First-principles data

manganese phosphorus trisulfide (001) covered by titanium (0001) by r2SCAN+rVV10 with HSE06 band edges (remark: this method failed a lab check: a barrier's change between two metals on one substrate) -> electron barrier height 1.34 eV, hole barrier height 1.65 eV
InGaAs2 (001) [zincblende (100)] covered by TiIr3 (100) by r2SCAN+rVV10 with HSE06 band edges (remark: this method failed a lab check: a barrier's change between two metals on one substrate) -> electron barrier height 0.326 eV, hole barrier height 0.233 eV
antimony trisulfide (100) covered by scandium monoselenide (100) by r2SCAN+rVV10 with HSE06 band edges (remark: this method failed a lab check: a barrier's change between two metals on one substrate) -> electron barrier height 0.111 eV, hole barrier height 1.67 eV
Pm-3m AuZn(100) on R-3 In6WO12(12-3-1) by r2SCAN+rVV10 with HSE06 band edges (remark: this method failed a lab check: a barrier's change between two metals on one substrate) -> electron barrier height 0.0960 eV, hole barrier height 3.62 eV